compound	space group	case	method	remark	calculated bandgap [eV]
orthorhombic W2MoO9	Cmmm, no. 65	+4.5% (001) biaxial strain	LDA	doubtful: the gap is so narrow that the bands may be crossed or inverted	0.1